Calculated properties

| Crystal | Space group | System | Method | Surface energy [J/m²] |
|---|---|---|---|---|
| PdSbSe(1 1 0) | P2_13, no. 198 | outermost layer Se, subsurface Pd2SbSe | r2SCAN | 0.79 |
| Sr13Si14O | C2/m | (010) surface, ending in Sr13Si14O over Sr13Si14O | r2SCAN | 0.92 |
| BiIrO4 | P21/c | (10-1) surface, ending in Bi over IrO | r2SCAN | 1.01 |
| La2Y3Pd2(2 0 -1) | C2/m, no. 12 | outermost layer La, subsurface Y | r2SCAN | 1.00 |